DFT-r2SCAN gives rocksalt PSn an average net Bader charge per Sn atom of 0.92 e and an average net Bader charge per P atom of -0.92 e.
DFT-r2SCAN predicts that AlFeZn2 (I4/mmm) has a N(E_F) of 0.26 per eV per atom.
r²SCAN+rVV10 predicts that At6Li2Pu (P-31m) has a V_zz(Li) of 0.00 ×10²¹ V/m², a V_zz(At) of 31.7 ×10²¹ V/m² and an asymmetry parameter η of the At EFG tensor of 0.16.
r²SCAN+rVV10 gives Li2ZnGeBr6 (P1) an electron density-of-states effective mass of 2.0 m0, an effective conduction band density of states (300 K) of 7.2e+19 cm^-3, a CB1–CB2 separation of 0.46 eV, a m_h of 1.8 m0, a m_dh* of 3.4 m0 and an effective density of states for holes at T = 300 K of 1.6e+20 cm^-3.
DFT-r2SCAN predicts that RuY2Zn (P4/mmm) has a calculated bandgap energy of 0.00 eV.
DFT-r2SCAN gives AgAu3Ca4 (I4/mmm) (remark: metallic, and in good metals electrons carry most of the heat) a K/G of 2.53, a P-wave velocity V_P of 3.24 km s⁻¹, a transverse elastic wave velocity v_t of 1.65 km s⁻¹, an average sound velocity of 1.85 km s⁻¹, a T_D of 191 K and a minimum lattice thermal conductivity of 0.44 W/mK.
r²SCAN+rVV10 predicts that Cl4Np (C2/m) has an in-plane conduction-band effective mass of 6.5 m0, an electron density-of-states effective mass of 5.8 m0, an effective conduction band density of states (300 K) of 3.5e+20 cm^-3, a gap to the next-higher conduction band in the same spin channel of 0.04 eV, a separation between the spin-up and spin-down conduction band minima of 0.88 eV and a m_h of 6.6 m0.
DFT-r2SCAN predicts that CGd2IN3 (Cmmm) has an electron density-of-states effective mass of 0.84 m0, an effective conduction band density of states (300 K) of 1.9e+19 cm^-3, a gap to the next-higher conduction band in the same spin channel of 0.37 eV, a m_h of 1.5 m0, a m_dh* of 1.9 m0 and an effective density of states for holes at T = 300 K of 6.3e+19 cm^-3.
DFT-r2SCAN gives BaIn2Mg3 (P6_3/mmc) an ε″ (interband, 0.5 eV) of 69, an ε″ (interband, 0.75 eV) of 39, an ε″ (interband, 1 eV) of 20, an ε″ (interband, 1.25 eV) of 27, an ε″ (interband, 1.5 eV) of 31 and an ε″ (interband, 2 eV) of 18.
DFT-r2SCAN predicts that Ge2HLa2Sc2 (I4/mmm) has a ρλ along the worst axis of 63.1 ×10⁻¹⁶ Ω m² and a spin polarisation of the current of 51 %.
DFT-r2SCAN predicts that Hf2LaZn9 (R-3m) has an enthalpy of formation of -0.31 eV atom⁻¹.
DFT-r2SCAN predicts that KCd2AcF8 (I-4m2) has a basal-plane hole effective mass of 4.9 m0 and a m_h* (∥ c) of 5.5 m0.